Relaxed structures from a DFT study of the etch step *InF4 + *O + HF(g) + H2O(g) → *InF4-F + *O-H + H2O(g) (HF splitting its H-F bond over InF4 and O, with H2O as the proton's relay) on fluorinated bixbyite In2O3(111), with 10.1 F per nm²

They can include metastable forms, forms that only their symmetry keeps from distorting, and reference structures, such as a clean host or a free molecule. Many lattices were held, and may come from another functional. Learned potentials proposed many of the starting structures, and made any amorphous part.

A slab (19 F, 3 H, 48 In and 64 O atoms), relaxed in r2SCAN+rVV10 with the first 40 atoms held:
134
Lattice="14.3236 0 0 -7.1618 12.4046 0 0 0 25" pbc="T T F"
O -0.072 6.263 6
O 1.769 9.211 6
O -1.705 9.331 6
O 3.417 6.011 6.369
O -3.668 6.436 6.37
O 0.243 12.359 6.369
O 10.505 0.03 6.508
O 8.788 2.981 6.468
O 1.933 3.287 6.508
O 5.347 3.3 6.468
O 7.343 6.12 6.468
O 9.039 9.083 6.508
In -0.003 8.268 6.784
In 6.966 1.944 6.857
In 9.152 5.06 6.857
In 5.36 5.396 6.857
In -1.804 5.543 6.966
In 3.259 8.071 6.965
In -1.463 11.191 6.966
In 10.611 2.016 7.104
In 3.6 2.203 7.105
In 1.517 5.307 7.093
In 7.267 8.181 7.105
In -3.327 8.433 7.094
In 1.802 11.065 7.093
In 0.326 2.225 7.333
In -5.4 11.005 7.333
In 5.066 11.575 7.333
O 1.904 0.682 7.372
O 12.775 1.308 7.37
O 6.798 10.41 7.373
O 5.116 0.781 7.595
O 11.085 4.04 7.595
O 5.277 7.579 7.595
O -0.346 4.232 7.854
O 3.665 9.989 7.854
O -3.326 10.585 7.854
O 1.596 7.308 8.069
O -1.633 7.364 8.07
O 0.03 10.133 8.069
O 7.229 2.212 8.929
O 5.423 5.049 8.944
O 8.786 5.143 8.926
O 10.558 1.819 9.226
O 3.434 2.378 9.235
O 7.458 8.178 9.238
O -3.926 8.277 9.333
O 1.973 11.618 9.349
O 1.915 4.909 9.386
O 0.321 1.998 9.521
O -5.614 11.15 9.5
O 5.312 11.671 9.475
In 5.346 1.283 9.75
In 12.59 1.341 9.804
In 10.521 4.022 9.767
In 5.61 7.095 9.798
In 2.058 0.84 9.899
In 6.87 10.193 9.869
In 7.147 4.087 9.962
In 0.03 4.172 10.024
In -3.607 10.274 10.004
In 3.552 10.328 9.981
In 8.728 1.157 10.107
In 8.937 6.939 10.122
In 1.769 7 10.121
In -2.063 7.381 10.121
In 3.767 4.302 10.178
In 0.231 10.486 10.151
O 5.175 9.047 10.547
O -3.23 12.317 10.519
O -1.918 3.4 10.584
O -0.266 6.305 10.588
O -1.606 9.474 10.577
O 6.848 0.116 10.674
O 1.809 9.059 10.733
O 10.798 5.892 10.764
O 3.81 6.485 10.756
O 5.455 3.105 10.929
O 8.904 3.245 10.964
O 7.063 5.907 10.996
O 12.775 0.916 11.9
O 1.826 0.847 12.036
O 7.184 10.429 11.995
O 8.889 7.553 12.139
O 3.695 10.793 12.059
O 9.076 0.834 12.177
O 0.211 4.048 12.238
O -3.86 10.147 12.18
O 3.296 4.249 12.329
F 1.709 6.573 12.335
O -2.018 7.439 12.449
O 0.13 10.56 12.532
In -1.562 2.933 12.716
F 5.845 7.433 12.7
In -3.624 12.217 12.739
In -0.352 6.19 12.78
In -1.768 9.464 12.772
In 5.307 9.537 12.79
In 7.148 0.203 12.889
In 3.797 6.404 12.934
In 1.965 9.563 12.933
In -7.047 12.392 12.875
O 5.233 1.024 13.049
In 4.94 3.072 12.993
In 10.543 6.438 12.959
In 10.901 0.195 13.096
In 9.125 2.905 13.085
F 7.032 3.552 13.081
In 7.438 5.986 13.077
In 8.723 9.265 13.331
F -2.152 4.952 13.399
O 9.229 4.952 13.489
O 3.588 8.414 13.489
O 11.038 2.225 13.645
F 0.224 8.216 13.592
In 1.689 3.735 13.746
F 5.436 5.201 13.762
F 0.044 1.958 13.944
F 5.509 11.707 14.015
F -2.195 11.015 14.076
F -5.422 11.389 14.056
F -3.848 8.3 14.22
F 2.345 11.301 14.234
F 3.266 2.424 14.252
F 6.826 9.464 14.306
F 7.93 1.541 14.36
F 0.347 5.329 14.518
F 2.911 5.451 14.637
F 7.985 7.258 14.582
F 1.344 3.326 15.87
H 2.251 5.743 16.177
H 1.503 4.203 16.442
O 1.819 5.363 16.978
H 2.517 5.259 17.636

A slab (19 F, 3 H, 48 In and 64 O atoms), relaxed in r2SCAN+rVV10 with the first 40 atoms held:
134
Lattice="14.3236 0 0 -7.1618 12.4046 0 0 0 25" pbc="T T F"
O -0.072 6.263 6
O 1.769 9.211 6
O -1.705 9.331 6
O 3.417 6.011 6.369
O -3.668 6.436 6.37
O 0.243 12.359 6.369
O 10.505 0.03 6.508
O 8.788 2.981 6.468
O 1.933 3.287 6.508
O 5.347 3.3 6.468
O 7.343 6.12 6.468
O 9.039 9.083 6.508
In -0.003 8.268 6.784
In 6.966 1.944 6.857
In 9.152 5.06 6.857
In 5.36 5.396 6.857
In -1.804 5.543 6.966
In 3.259 8.071 6.965
In -1.463 11.191 6.966
In 10.611 2.016 7.104
In 3.6 2.203 7.105
In 1.517 5.307 7.093
In 7.267 8.181 7.105
In -3.327 8.433 7.094
In 1.802 11.065 7.093
In 0.326 2.225 7.333
In -5.4 11.005 7.333
In 5.066 11.575 7.333
O 1.904 0.682 7.372
O 12.775 1.308 7.37
O 6.798 10.41 7.373
O 5.116 0.781 7.595
O 11.085 4.04 7.595
O 5.277 7.579 7.595
O -0.346 4.232 7.854
O 3.665 9.989 7.854
O -3.326 10.585 7.854
O 1.596 7.308 8.069
O -1.633 7.364 8.07
O 0.03 10.133 8.069
O 7.19 2.238 8.946
O 8.789 5.159 8.925
O 5.422 5.055 8.954
O 10.528 1.824 9.221
O 3.452 2.386 9.242
O 7.461 8.195 9.231
O -3.907 8.282 9.323
O 1.958 11.609 9.338
O 1.951 4.902 9.424
O 0.3 2.003 9.494
O -5.63 11.138 9.481
O 5.301 11.68 9.471
In 5.34 1.285 9.801
In 12.569 1.35 9.786
In 10.504 4.039 9.759
In 5.625 7.11 9.786
In 6.846 10.194 9.839
In 2.037 0.835 9.858
In 0.04 4.15 10.035
In 7.138 4.111 9.991
In -3.625 10.289 10.002
In 3.532 10.339 9.971
In 8.698 1.157 10.084
In 1.773 6.977 10.126
In 8.964 6.964 10.107
In -2.021 7.378 10.135
In 3.799 4.277 10.213
In 0.205 10.458 10.152
O -1.944 3.41 10.55
O 5.131 9.052 10.533
O -3.268 12.339 10.525
O 6.857 0.079 10.646
O -0.24 6.265 10.63
O -1.646 9.471 10.584
O 10.832 5.911 10.765
O 3.876 6.427 10.829
O 1.809 9.034 10.754
O 5.448 3.143 11.023
O 8.891 3.28 10.968
O 7.098 5.969 10.972
O 1.683 0.856 11.932
O 12.702 0.933 11.889
O 7.156 10.452 11.955
O 3.636 10.862 12.028
O 9.043 0.887 12.147
O 8.968 7.595 12.123
O 0.195 3.902 12.225
O -3.927 10.207 12.163
F 1.831 6.425 12.271
O 3.176 3.854 12.448
O -1.886 7.438 12.501
O 0.043 10.49 12.557
In -1.652 2.96 12.673
F 5.981 7.672 12.678
In -1.92 9.49 12.791
In 5.319 9.727 12.814
In -3.702 12.302 12.769
In -7.106 12.388 12.831
In 7.202 0.139 12.909
O 5.316 0.948 12.929
In -0.216 6.14 12.854
In -3.693 6.468 12.941
In 3.938 6.808 12.911
In 1.921 9.612 12.945
In 7.514 6.08 13.034
In 10.843 0.256 13.063
In 9.09 2.96 13.09
H 3.177 4.643 13.054
In 5.05 2.953 13.156
F 7.068 3.673 13.158
In 8.718 9.294 13.34
F -2.099 4.97 13.41
F 5.472 5.384 13.421
O 9.278 5.021 13.481
F 0.495 8.082 13.633
O 3.641 8.676 13.612
O 10.987 2.267 13.653
In 1.503 3.244 13.794
F 3.029 1.644 13.984
F -5.481 11.429 14.016
F 5.424 11.725 13.998
F -0.129 1.838 14.064
F -2.306 11.037 14.102
F -3.742 8.387 14.158
F 2.171 11.423 14.163
F 7.895 1.587 14.336
F 3.136 5.563 14.312
F 6.86 9.612 14.332
F 0.439 5.077 14.496
F 8.037 7.395 14.538
O 4.684 3.459 15.225
H 4.709 4.427 15.29
H 3.725 3.251 15.497
F 2.203 3.305 15.675

A slab (19 F, 3 H, 48 In and 64 O atoms), relaxed in r2SCAN+rVV10 with the first 40 atoms held:
134
Lattice="14.3236 0 0 -7.1618 12.4046 0 0 0 25" pbc="T T F"
O -0.072 6.263 6
O 1.769 9.211 6
O -1.705 9.331 6
O 3.417 6.011 6.369
O -3.668 6.436 6.37
O 0.243 12.359 6.369
O 10.505 0.03 6.508
O 8.788 2.981 6.468
O 1.933 3.287 6.508
O 5.347 3.3 6.468
O 7.343 6.12 6.468
O 9.039 9.083 6.508
In -0.003 8.268 6.784
In 6.966 1.944 6.857
In 9.152 5.06 6.857
In 5.36 5.396 6.857
In -1.804 5.543 6.966
In 3.259 8.071 6.965
In -1.463 11.191 6.966
In 10.611 2.016 7.104
In 3.6 2.203 7.105
In 1.517 5.307 7.093
In 7.267 8.181 7.105
In -3.327 8.433 7.094
In 1.802 11.065 7.093
In 0.326 2.225 7.333
In -5.4 11.005 7.333
In 5.066 11.575 7.333
O 1.904 0.682 7.372
O 12.775 1.308 7.37
O 6.798 10.41 7.373
O 5.116 0.781 7.595
O 11.085 4.04 7.595
O 5.277 7.579 7.595
O -0.346 4.232 7.854
O 3.665 9.989 7.854
O -3.326 10.585 7.854
O 1.596 7.308 8.069
O -1.633 7.364 8.07
O 0.03 10.133 8.069
O 7.254 2.219 8.912
O 8.809 5.16 8.918
O 5.4 5.051 8.956
O 10.549 1.825 9.215
O 3.438 2.375 9.218
O 7.467 8.19 9.23
O 1.989 11.617 9.336
O 1.91 4.889 9.415
O -3.925 8.307 9.381
O 0.299 2.006 9.522
O -5.618 11.161 9.506
O 5.318 11.674 9.47
In 5.351 1.283 9.77
In 12.565 1.348 9.781
In 10.504 4.048 9.76
In 5.6 7.077 9.814
In 6.855 10.18 9.809
In 2.052 0.858 9.852
In 7.149 4.089 9.957
In 0.006 4.183 10.027
In -3.582 10.318 10.005
In 3.552 10.321 9.974
In 8.725 1.165 10.086
In 1.772 6.973 10.13
In -2.057 7.395 10.136
In 0.254 10.484 10.137
In 3.784 4.26 10.244
In 8.938 6.958 10.154
O 5.169 9.039 10.534
O 6.862 0.096 10.633
O -1.95 3.411 10.566
O -0.276 6.304 10.636
O -1.594 9.484 10.58
O -3.281 12.361 10.574
O 1.816 9.04 10.733
O 10.8 5.926 10.792
O 3.784 6.462 10.792
O 5.522 3.064 10.923
O 7.143 5.952 10.919
O 8.92 3.269 10.974
O 12.685 0.916 11.884
O 1.68 0.938 11.998
O 7.18 10.413 11.953
O 3.698 10.812 12.033
O 9.095 0.862 12.144
O 3.194 3.731 12.234
O -3.82 10.204 12.183
O 0.11 3.996 12.28
O 8.808 7.525 12.253
F 1.735 6.409 12.356
O -2.009 7.473 12.526
O 0.16 10.589 12.513
In -1.682 2.951 12.696
F 5.313 5.15 12.676
F 5.891 7.498 12.687
In -0.323 6.171 12.832
In -1.69 9.498 12.766
In 5.336 9.547 12.792
In -3.628 12.291 12.825
In 7.168 12.334 12.798
In 7.211 0.22 12.88
In 1.985 9.612 12.919
O 5.316 0.974 12.98
In 7.397 5.923 13.029
In 10.559 6.461 12.985
In 3.796 6.553 12.97
In 10.872 0.196 13.093
In 9.128 2.941 13.107
In 5.005 3.005 13.062
F 7.096 3.574 13.097
In 1.643 2.832 13.183
In 8.809 9.386 13.192
F -2.142 4.968 13.43
O 9.253 4.999 13.509
F 0.302 8.234 13.482
O 3.613 8.528 13.524
O 11.007 2.213 13.701
F -0.137 1.752 13.974
F -5.476 11.456 13.98
F 5.489 11.55 13.981
F -2.211 10.979 14.103
F 3.064 1.593 14.168
F 2.315 11.356 14.22
F -4.063 8.234 14.315
F 7.016 9.217 14.257
F 7.979 1.547 14.361
F 3.275 5.58 14.646
F 0.201 5.729 14.785
F 6.674 5.821 14.903
H 0.831 4.733 14.988
F 1.322 3.762 15.068
O 5.036 3.777 15.082
H 4.247 4.383 15.13
H 5.781 4.44 15.132

A slab (19 F, 3 H, 48 In and 64 O atoms), relaxed in r2SCAN+rVV10 with the first 40 atoms held:
134
Lattice="14.3236 0 0 -7.1618 12.4046 0 0 0 25" pbc="T T F"
O -0.072 6.263 6
O 1.769 9.211 6
O -1.705 9.331 6
O 3.417 6.011 6.369
O -3.668 6.436 6.37
O 0.243 12.359 6.369
O 10.505 0.03 6.508
O 8.788 2.981 6.468
O 1.933 3.287 6.508
O 5.347 3.3 6.468
O 7.343 6.12 6.468
O 9.039 9.083 6.508
In -0.003 8.268 6.784
In 6.966 1.944 6.857
In 9.152 5.06 6.857
In 5.36 5.396 6.857
In -1.804 5.543 6.966
In 3.259 8.071 6.965
In -1.463 11.191 6.966
In 10.611 2.016 7.104
In 3.6 2.203 7.105
In 1.517 5.307 7.093
In 7.267 8.181 7.105
In -3.327 8.433 7.094
In 1.802 11.065 7.093
In 0.326 2.225 7.333
In -5.4 11.005 7.333
In 5.066 11.575 7.333
O 1.904 0.682 7.372
O 12.775 1.308 7.37
O 6.798 10.41 7.373
O 5.116 0.781 7.595
O 11.085 4.04 7.595
O 5.277 7.579 7.595
O -0.346 4.232 7.854
O 3.665 9.989 7.854
O -3.326 10.585 7.854
O 1.596 7.308 8.069
O -1.633 7.364 8.07
O 0.03 10.133 8.069
O 7.273 2.213 8.908
O 8.814 5.164 8.919
O 5.406 5.054 8.95
O 10.561 1.817 9.215
O 3.433 2.367 9.202
O 7.461 8.19 9.233
O 1.991 11.616 9.347
O 1.905 4.894 9.403
O -3.928 8.309 9.386
O 0.298 2.007 9.527
O -5.621 11.169 9.512
O 5.316 11.667 9.474
In 5.349 1.276 9.756
In 12.57 1.344 9.784
In 10.524 4.053 9.752
In 5.59 7.072 9.816
In 6.856 10.179 9.815
In 2.052 0.873 9.887
In 7.162 4.083 9.957
In 0.014 4.179 10.036
In -3.589 10.324 10.008
In 3.553 10.317 9.977
In 8.735 1.167 10.093
In 1.77 6.973 10.13
In -2.061 7.398 10.138
In 0.252 10.485 10.138
In 3.784 4.252 10.205
In 8.933 6.959 10.155
O 5.165 9.031 10.547
O 6.864 0.102 10.634
O -1.939 3.41 10.577
O -0.284 6.301 10.635
O -1.598 9.489 10.582
O -3.279 12.363 10.581
O 1.812 9.041 10.736
O 10.794 5.928 10.8
O 3.777 6.444 10.803
O 5.531 3.058 10.884
O 7.135 5.95 10.917
O 8.956 3.267 10.956
O 12.673 0.908 11.888
O 1.675 0.933 12.03
O 7.169 10.404 11.963
O 3.686 10.796 12.047
O 3.169 3.532 12.099
O 9.076 0.876 12.176
O -3.829 10.207 12.188
O 0.118 4.012 12.309
F 1.713 6.449 12.347
O 8.792 7.517 12.26
O -2.023 7.479 12.528
O 0.154 10.598 12.517
In -1.67 2.944 12.707
F 5.283 5.112 12.672
F 5.86 7.465 12.712
In -0.339 6.176 12.832
In -1.702 9.507 12.767
In 5.327 9.527 12.798
In -3.656 12.305 12.837
In 7.167 12.334 12.803
In 7.188 0.23 12.868
F 7.123 3.588 12.919
In 1.974 9.606 12.922
O 5.296 0.972 13.003
In 4.978 3.009 13.011
In 7.38 5.908 13.023
In 3.771 6.527 12.996
In 10.547 6.461 12.991
In 10.872 0.19 13.095
In 9.141 2.956 13.088
In 8.801 9.383 13.193
In 1.657 2.9 13.283
F -2.16 4.963 13.428
O 9.236 5.006 13.548
F 0.284 8.251 13.492
O 3.595 8.501 13.547
O 11.004 2.211 13.704
F -0.149 1.748 13.973
F -5.488 11.438 14
F 5.482 11.537 13.983
F -2.227 10.978 14.114
F 3.045 1.608 14.22
F 2.308 11.36 14.23
F 3.195 5.156 14.336
F -4.081 8.227 14.324
F 7.003 9.188 14.257
F 7.873 1.636 14.374
F 0.175 5.79 14.799
F 6.584 5.749 14.88
H 0.702 4.736 15.047
O 5.507 3.404 15.088
H 5.873 4.34 15.128
F 1.092 3.731 15.158
H 6.26 2.821 15.282

A slab (19 F, 3 H, 48 In and 64 O atoms), relaxed in r2SCAN+rVV10 with the first 40 atoms held:
134
Lattice="14.3236 0 0 -7.1618 12.4046 0 0 0 25" pbc="T T F"
O -0.072 6.263 6
O 1.769 9.211 6
O -1.705 9.331 6
O 3.417 6.011 6.369
O -3.668 6.436 6.37
O 0.243 12.359 6.369
O 10.505 0.03 6.508
O 8.788 2.981 6.468
O 1.933 3.287 6.508
O 5.347 3.3 6.468
O 7.343 6.12 6.468
O 9.039 9.083 6.508
In -0.003 8.268 6.784
In 6.966 1.944 6.857
In 9.152 5.06 6.857
In 5.36 5.396 6.857
In -1.804 5.543 6.966
In 3.259 8.071 6.965
In -1.463 11.191 6.966
In 10.611 2.016 7.104
In 3.6 2.203 7.105
In 1.517 5.307 7.093
In 7.267 8.181 7.105
In -3.327 8.433 7.094
In 1.802 11.065 7.093
In 0.326 2.225 7.333
In -5.4 11.005 7.333
In 5.066 11.575 7.333
O 1.904 0.682 7.372
O 12.775 1.308 7.37
O 6.798 10.41 7.373
O 5.116 0.781 7.595
O 11.085 4.04 7.595
O 5.277 7.579 7.595
O -0.346 4.232 7.854
O 3.665 9.989 7.854
O -3.326 10.585 7.854
O 1.596 7.308 8.069
O -1.633 7.364 8.07
O 0.03 10.133 8.069
O 7.231 2.222 8.931
O 8.802 5.166 8.925
O 5.41 5.046 8.958
O 10.55 1.805 9.209
O 3.424 2.382 9.223
O 7.471 8.185 9.236
O 1.987 11.613 9.349
O 1.917 4.903 9.404
O -3.92 8.298 9.385
O 0.29 1.996 9.499
O -5.612 11.144 9.498
O 5.318 11.671 9.476
In 10.508 4.052 9.747
In 5.348 1.289 9.767
In 12.569 1.345 9.784
In 5.614 7.077 9.803
In 6.864 10.185 9.831
In 2.044 0.849 9.855
In 7.14 4.086 9.992
In 0.012 4.169 10.004
In -3.579 10.312 9.997
In 3.56 10.321 9.982
In 8.73 1.162 10.097
In 1.775 6.982 10.124
In -2.044 7.394 10.138
In 0.254 10.481 10.142
In 8.938 6.955 10.166
In 3.759 4.268 10.251
O -1.965 3.407 10.548
O 5.179 9.037 10.546
O -3.254 12.35 10.539
O -0.265 6.308 10.634
O -1.591 9.482 10.587
O 6.868 0.099 10.651
O 1.82 9.045 10.74
O 10.808 5.931 10.8
O 3.81 6.457 10.783
O 5.446 3.085 10.941
O 8.943 3.252 10.943
O 7.127 5.944 10.956
O 12.719 0.928 11.903
O 1.719 0.902 11.953
O 7.186 10.441 11.974
O 3.707 10.815 12.046
O 9.086 0.868 12.184
O 0.138 3.945 12.152
O -3.821 10.214 12.173
F 1.758 6.475 12.335
O 8.822 7.527 12.269
O 3.21 4.01 12.386
O -1.968 7.472 12.546
O 0.153 10.564 12.55
In -1.649 2.961 12.674
F 5.913 7.49 12.726
In 0.07 0.001 12.812
In -0.289 6.153 12.834
In -1.729 9.512 12.775
In 5.356 9.553 12.799
In -3.66 12.336 12.778
In 7.197 0.212 12.881
F 7.137 3.568 12.885
In 3.806 6.521 12.941
In 1.988 9.594 12.937
O 5.308 0.984 12.99
F 5.363 5.158 12.978
In 10.588 6.467 12.98
In 10.899 0.198 13.098
In 9.151 2.943 13.079
In 4.973 3.015 13.074
In 7.434 5.932 13.067
In 8.813 9.408 13.189
F -2.098 4.972 13.442
In 1.625 3.281 13.506
O 9.294 4.992 13.504
O 3.63 8.508 13.497
F 0.346 8.173 13.583
O 11.031 2.223 13.687
F 3.048 1.731 14.031
F -0.015 1.918 14.011
F -5.457 11.475 14.006
F 5.538 11.599 13.987
F -2.23 11.007 14.099
F 2.33 11.36 14.23
F -4.02 8.263 14.294
F 7.035 9.214 14.272
F 7.882 1.625 14.381
F 0.547 5.097 14.396
F 3.393 5.894 14.879
F 6.859 5.701 14.997
O 5.604 3.432 15.133
H 6.053 4.336 15.159
H 2.928 4.839 15.211
H 6.306 2.791 15.333
F 2.539 3.84 15.369

A slab (19 F, 3 H, 48 In and 64 O atoms), relaxed in r2SCAN+rVV10 with the first 40 atoms held:
134
Lattice="14.3236 0 0 -7.1618 12.4046 0 0 0 25" pbc="T T F"
O -0.072 6.263 6
O 1.769 9.211 6
O -1.705 9.331 6
O 3.417 6.011 6.369
O -3.668 6.436 6.37
O 0.243 12.359 6.369
O 10.505 0.03 6.508
O 8.788 2.981 6.468
O 1.933 3.287 6.508
O 5.347 3.3 6.468
O 7.343 6.12 6.468
O 9.039 9.083 6.508
In -0.003 8.268 6.784
In 6.966 1.944 6.857
In 9.152 5.06 6.857
In 5.36 5.396 6.857
In -1.804 5.543 6.966
In 3.259 8.071 6.965
In -1.463 11.191 6.966
In 10.611 2.016 7.104
In 3.6 2.203 7.105
In 1.517 5.307 7.093
In 7.267 8.181 7.105
In -3.327 8.433 7.094
In 1.802 11.065 7.093
In 0.326 2.225 7.333
In -5.4 11.005 7.333
In 5.066 11.575 7.333
O 1.904 0.682 7.372
O 12.775 1.308 7.37
O 6.798 10.41 7.373
O 5.116 0.781 7.595
O 11.085 4.04 7.595
O 5.277 7.579 7.595
O -0.346 4.232 7.854
O 3.665 9.989 7.854
O -3.326 10.585 7.854
O 1.596 7.308 8.069
O -1.633 7.364 8.07
O 0.03 10.133 8.069
O 7.236 2.209 8.926
O 5.424 5.05 8.945
O 8.792 5.151 8.931
O 10.561 1.818 9.222
O 3.43 2.376 9.226
O 7.465 8.169 9.245
O 1.986 11.62 9.347
O 1.898 4.912 9.377
O -3.936 8.282 9.37
O 0.316 1.996 9.521
O -5.604 11.145 9.5
O 5.317 11.673 9.475
In 5.355 1.287 9.744
In 12.586 1.343 9.803
In 10.514 4.03 9.77
In 5.613 7.083 9.814
In 2.059 0.84 9.884
In 6.874 10.192 9.852
In 7.152 4.08 9.964
In 0.021 4.173 10.027
In -3.579 10.284 9.992
In 3.565 10.325 9.984
In 8.739 1.158 10.112
In 1.757 7.001 10.121
In -2.075 7.382 10.127
In 0.255 10.493 10.145
In 3.753 4.3 10.164
In 8.921 6.934 10.175
O 5.191 9.045 10.545
O -3.22 12.322 10.512
O -1.93 3.403 10.583
O -0.284 6.313 10.601
O -1.578 9.472 10.577
O 6.857 0.12 10.673
O 3.793 6.481 10.742
O 1.823 9.062 10.73
O 10.785 5.904 10.787
O 5.446 3.105 10.912
O 8.91 3.232 10.964
O 7.075 5.886 11.009
O 12.768 0.918 11.904
O 1.834 0.848 12.012
O 7.2 10.451 11.983
O 3.729 10.779 12.063
O 9.103 0.823 12.18
O 0.185 4.05 12.233
O 8.806 7.523 12.236
O -3.806 10.16 12.17
O 3.234 4.215 12.285
F 1.688 6.594 12.339
O -2.047 7.46 12.491
O 0.184 10.584 12.524
F 5.795 7.377 12.638
In -1.58 2.942 12.719
In -3.603 12.247 12.73
In -0.372 6.191 12.791
In -1.678 9.475 12.761
In 5.344 9.493 12.792
In 0.12 0.016 12.856
In 7.168 0.223 12.886
In 3.774 6.392 12.918
In 2.003 9.574 12.932
O 5.252 1.027 13.045
In 4.913 3.066 12.965
In 10.527 6.437 12.988
In 10.925 0.176 13.112
In 9.139 2.893 13.097
F 7.037 3.511 13.06
In 7.395 5.919 13.122
In 8.793 9.373 13.207
F -2.157 4.956 13.407
O 9.249 4.93 13.467
O 3.599 8.405 13.493
F 0.201 8.243 13.577
O 11.051 2.204 13.671
In 1.671 3.721 13.733
F 5.334 5.097 13.676
F 0.045 1.96 13.939
F -5.402 11.438 14.039
F 5.561 11.623 13.997
F -2.165 11.01 14.057
F 3.238 2.37 14.198
F 6.954 9.233 14.23
F -4.039 8.235 14.294
F 2.399 11.29 14.257
F 7.952 1.525 14.373
F 0.333 5.316 14.518
F 2.891 5.428 14.608
F 7.349 6.586 14.974
F 1.379 3.293 15.857
H 2.544 5.591 16.239
H 1.717 4.09 16.475
O 2.205 5.156 17.057
H 2.981 4.95 17.592

A slab (19 F, 1 H, 48 In and 63 O atoms), relaxed in r2SCAN+rVV10 with the first 40 atoms held:
131
Lattice="14.3236 0 0 -7.1618 12.4046 0 0 0 25" pbc="T T F"
O -0.072 6.263 6
O 1.769 9.211 6
O -1.705 9.331 6
O 3.417 6.011 6.369
O -3.668 6.436 6.37
O 0.243 12.359 6.369
O 10.505 0.03 6.508
O 8.788 2.981 6.468
O 1.933 3.287 6.508
O 5.347 3.3 6.468
O 7.343 6.12 6.468
O 9.039 9.083 6.508
In -0.003 8.268 6.784
In 6.966 1.944 6.857
In 9.152 5.06 6.857
In 5.36 5.396 6.857
In -1.804 5.543 6.966
In 3.259 8.071 6.965
In -1.463 11.191 6.966
In 10.611 2.016 7.104
In 3.6 2.203 7.105
In 1.517 5.307 7.093
In 7.267 8.181 7.105
In -3.327 8.433 7.094
In 1.802 11.065 7.093
In 0.326 2.225 7.333
In -5.4 11.005 7.333
In 5.066 11.575 7.333
O 1.904 0.682 7.372
O 12.775 1.308 7.37
O 6.798 10.41 7.373
O 5.116 0.781 7.595
O 11.085 4.04 7.595
O 5.277 7.579 7.595
O -0.346 4.232 7.854
O 3.665 9.989 7.854
O -3.326 10.585 7.854
O 1.596 7.308 8.069
O -1.633 7.364 8.07
O 0.03 10.133 8.069
O 7.253 2.198 8.921
O 8.79 5.117 8.923
O 5.38 5.039 8.955
O 3.441 2.363 9.208
O 7.445 8.181 9.247
O 10.553 1.841 9.256
O 1.97 11.653 9.33
O 1.915 4.903 9.402
O -3.932 8.238 9.352
O 0.321 1.997 9.526
O -5.598 11.099 9.48
O 5.324 11.737 9.491
In 5.355 1.262 9.73
In 2.082 0.789 9.763
In 10.492 4.021 9.787
In 5.565 7.112 9.827
In 6.858 10.212 9.828
In 12.597 1.388 9.882
In 7.101 4.064 9.939
In -3.556 10.233 9.962
In 3.547 10.385 9.971
In 8.727 1.175 10.142
In 0.035 4.176 10.059
In 8.899 6.92 10.143
In 1.771 7.014 10.134
In -2.068 7.347 10.137
In 0.255 10.496 10.136
In 3.764 4.276 10.215
O 5.154 9.123 10.49
O -3.19 12.256 10.459
O -1.947 3.437 10.62
O -0.256 6.337 10.62
O -1.553 9.44 10.563
O 6.848 0.109 10.677
O 1.839 9.103 10.747
O 10.745 5.898 10.819
O 3.753 6.499 10.769
O 5.464 3.002 10.944
O 7.086 5.896 10.918
O 8.841 3.281 11.026
O 1.884 0.769 11.861
H 2.445 2.393 11.879
O 7.209 10.512 11.982
O 3.722 10.906 12.04
O 12.836 1.05 12.051
O 2.834 3.292 12.064
O -3.798 10.06 12.111
O 9.035 0.865 12.211
O 8.729 7.495 12.232
O 0.147 4.113 12.26
F 4.934 4.976 12.383
F 1.771 6.65 12.368
F 5.85 7.576 12.353
O -2.051 7.439 12.496
O 0.179 10.606 12.526
In -1.627 9.431 12.742
In -3.606 12.124 12.657
In -1.66 3.081 12.844
In -0.317 6.214 12.827
In 5.367 9.657 12.775
In 0.19 0.066 12.889
In 7.113 0.228 12.878
In 2.018 9.674 12.924
In 4.795 2.963 13.032
In 7.239 5.961 13.013
In 10.473 6.441 12.986
In 10.896 0.277 13.133
O 5.165 0.946 13.105
In 8.979 2.977 13.147
In 3.89 6.66 13.052
In 8.788 9.362 13.143
F 6.813 3.694 13.34
F -2.241 5.074 13.489
O 9.05 5.048 13.59
F 0.225 8.28 13.56
O 3.665 8.617 13.575
O 10.902 2.302 13.653
In 1.473 3.633 13.918
F -2.202 10.916 14.037
F -5.32 11.35 13.984
F 5.566 11.621 13.993
F 1.037 1.499 14.167
F 3.021 5.162 14.178
F 6.979 9.09 14.19
F -4.155 8.166 14.32
F 2.39 11.375 14.265
F 7.802 1.597 14.355
F 5.737 6.208 14.404
F 3.359 2.729 14.586
F -0.575 3.199 14.641
F 0.534 5.514 14.571
